Simulation summary

With optB88-vdW, we obtain for the S(W)⁰ defect in ordered W₀.₂₅Mo₀.₇₅S₁.₇₅Se₀.₂₅ (space group No. 156) (relative to the pure elements, supercell of 48 atoms) (remark: doubtful: it includes the strain energy of another functional's geometry) a formation enthalpy of 5.9 eV. Calculations on WMoN2 (space group Pnnm) with PBEsol (remark: doubtful: it includes the strain energy of another functional's geometry) yield a formation energy from the elements of -0.7 eV per atom. Calculations on Cd₃TeSe₂ (space group No. 36) with MACE-MPA-0 (machine-learned potential) yield a formation energy from the elements of -0.6 eV per atom. With PBE, we obtain for a (0 0 1) slab of alpha-sodium vanadium trioxide (space group No. 15) (film 8.4 angstroms in thickness) a specific surface energy of 0.3 J m⁻². With LDA, we obtain for a free-standing 2D crystal of 3R-MoSSe (4 monolayers) (remark: doubtful) an ionization potential (IP) of 5.8 eV. Calculations on Ta2NbW3C5 (space group P1) with PBEsol yield a cell volume per atom of 11 Å³ per atom. Calculations on a (1 0 0) slab of TiTaSiGe (space group No. 31) (film 3.5 angstroms in thickness) with PET-OMat-S (machine-learned potential) yield a specific surface energy of 1.6 J m⁻². Calculations on TaWMoP₃ (space group No. 38) with PBEsol yield a cell volume per atom of 15 Å³ per atom. Calculations on the Va(Zn)⁰ defect in ordered Mg₀.₅Zn₀.₅O (space group No. 156) (supercell size: 36 atoms) with PBE yield a net spin magnetization integrated over the cell of 2 μB and a maximum local spin moment of 0.272 μB. With rev-vdW-DF2, we obtain for Ge₂NCl (space group No. 31) a formation energy from the elements of -0.3 eV per atom. With PBE, we obtain for TaFe₃ (space group No. 225) a net spin moment of 1.3 μB/atom. Calculations on the Va(B)⁰ defect in AlB2-type tantalum diboride (+0.75% biaxial (0001) strain, 24-atom supercell, B-rich conditions) with MACE-MPA-0 (machine-learned potential) yield a formation enthalpy of 0.3 eV. With PBEsol, we obtain for a (0 1 0) slab of ordered ZrSi₀.₅Ge₀.₅ (space group No. 31) (film 7.0 angstroms in thickness) a vacuum work function of 2.8 eV. Calculations on Pt₂Co₂Cu₁₁Ni (space group No. 139) with PBE yield a net spin moment of 0.2 μB/atom. Calculations on cadmium hafnate (space group No. 161) with MACE-MPA-0 (machine-learned potential) yield a cell volume per atom of 13 Å³ per atom. Calculations on TiVO₄ (space group No. 65) with LDA yield a maximum local spin moment of 0.878 μB.